Computed values

TM gives MnGe2SeTe2 (Immm) (remark: not the ground state) a highest spin magnetic moment among all atomic sites of 4.294 Bohr magnetons.
HSEsol gives trigonal Cr3 Hf2 N6 Nb1 (P3m1) (2.5 GPa) a highest spin magnetic moment among all atomic sites of 2.683 Bohr magnetons.
HSE predicts that trigonal Al2 La3 O9 Ti1 (P-3m1) (+3% (11-20) biaxial strain) has a highest spin magnetic moment among all atomic sites of 0.819 Bohr magnetons.
DFT-LDA gives CrCl2 (P21) a highest spin magnetic moment among all atomic sites of 3.992 Bohr magnetons. In experiments on CrCl2 (distorted rutile, Pnnm), the ordered moment is 3.86 μB (for Cr).
WC gives tetragonal Mn1 Pd4 Sc5 (P4/mmm) (ferromagnetic) (remark: doubtful) a highest spin magnetic moment among all atomic sites of 1.326 Bohr magnetons.
WC predicts that rhombohedral Mg1 O6 V2 Zr1 (R3) (ferromagnetic) has a highest spin magnetic moment among all atomic sites of 1.760 Bohr magnetons.
GGA-PBEsol gives cubic Bi1 Ca2 O6 Ru1 (Fm-3m) a highest spin magnetic moment among all atomic sites of 1.976 Bohr magnetons.
LDA+U gives rhombohedral Ni1 O3 Zr1 (R-3) a highest spin magnetic moment among all atomic sites of 1.710 Bohr magnetons.